Simulation summary

MgCd₂ZnTe₄ (R3m) was studied in r2SCAN, where its hole conductivity effective mass (directional harmonic mean) equals 0.290 mₑ.

Hf₃TiRh₄Bi₄ (P4̄3m) was studied in r2SCAN, where its hole conductivity effective mass (directional harmonic mean) equals 0.324 mₑ.

Within r2SCAN, SrYAgTe3 (Cmcm) is found to have a hole conductivity effective mass (directional harmonic mean) of 0.361 mₑ.

Within r2SCAN, K₂Li₂SeTe (P4mm) (remark: doubtful) is found to have a hole conductivity effective mass (directional harmonic mean) of 0.789 mₑ.

HgMg₃Te₃Se (R3m) was studied in LAK, where its hole conductivity effective mass (directional harmonic mean) equals 0.350 mₑ and its HgMg₃Se₄–HgMg₃Te₄ mixing energy (P4̄3m endmembers as reference) equals 8.018 meV/atom.

Ca₂AgCuAs₂ (P6̄m2) was studied in r2SCAN (remark: doubtful: the gap is so narrow that the bands may be inverted), where its hole conductivity effective mass (directional harmonic mean) equals 0.069 mₑ.

Within TASK, ZrSn₂S₃Se₃ (P3m1) is found to have a hole conductivity effective mass (directional harmonic mean) of 0.607 mₑ.

Within PBEsol, GaVO4 (Cmcm) is found to have a hole conductivity effective mass (directional harmonic mean) of 1.758 mₑ, an arithmetic mean of the Voigt and Reuss shear moduli of 57.87 GPa, an E_Hill of 146.2 GPa, a highest zone-center phonon frequency of the computed cell of 950.9 cm^-1, a Poisson's ratio (Voigt–Reuss–Hill average) of 0.263 and a polycrystalline longitudinal sound velocity of 6.372 km/s.

Be₃SO₂ (Cmc2₁) was studied in r2SCAN (remark: doubtful), where its hole conductivity effective mass (directional harmonic mean) equals 1.620 mₑ.

SrLi2S2 (P-3m1) was studied in LDA, where its hole conductivity effective mass (directional harmonic mean) equals 0.598 mₑ, its arithmetic mean of the Voigt and Reuss shear moduli equals 35.31 GPa, its E_Hill equals 85.94 GPa, its C11 equals 91.60 GPa and its C12 equals 23.74 GPa.

Within PBEsol, LiIn₂PS₂ (I4̄m2) is found to have a hole conductivity effective mass (directional harmonic mean) of 0.360 mₑ, an arithmetic mean of the Voigt and Reuss shear moduli of 21.01 GPa, an E_Hill of 54.77 GPa, a C11 of 93.89 GPa and a C12 of 22.56 GPa.

TaNbN₂ (Pmm2) was studied in HSE06 (remark: doubtful), where its hole conductivity effective mass (directional harmonic mean) equals 0.188 mₑ.